At the r2SCAN level, a B$_{3}$NiW$_{3}$(001) slab [Cmcm] (top layer half a plane of Ni, then WB) shows a WF of 4.77 eV.
According to r2SCAN, a Ni$_{4}$Ti$_{3}$Zn(10$\bar{1}$1) slab [R$\bar{3}$m] (top layer half a plane of Zn, then Ni) has a WF of 4.15 eV.
At the r2SCAN level, a BiNi$_{2}$O$_{6}$Sn(01$\bar{1}$2) slab [R3] (top layer 2 O, then BiSn) shows a WF of 4.58 eV.
According to r2SCAN, an As$_{8}$Au$_{3}$Nd$_{10}$O$_{10}$(101) slab [I4/m] (top layer Nd, then O, As, O, Nd and Nd) has a WF of 3.25 eV.